Simulation summary

Compound & Case & Method & Remark & WF [eV] & Work-function difference, modified minus unmodified surface [eV] \\
\hline
initially bare Ir(111), after adsorbing 15.7 H per nm² & 0.76 nm² cell & r2SCAN+rVV10 & this method missed its lab check on level shifts & 5.57 & -0.08 \\